At the HSE06 level, a P-on-Si substitution in tetragonal Al2SiSe (I-42d, no. 122) (1 out of 8) shows a calculated largest gap near EF of 1.710 eV and a calculated E_gap (HOMO-LUMO) of 0.000 eV.
According to HSE06, the (101) surface of Fe8N (I4/mmm) (16.5 Å film) has a calculated energy band gap of 0.00 eV.